- AgAuPd3Sr (P-6m2, no. 187): DFT (r2SCAN) second-order elastic constant C11 155 GPa, second-order elastic constant C12 71.6 GPa, second-order elastic constant C13 75.1 GPa, second-order elastic constant C33 220 GPa, second-order elastic constant C44 41.5 GPa
- AuBaF (Cmcm, no. 63): r2SCAN+rVV10 E_f -2.41 eV atom⁻¹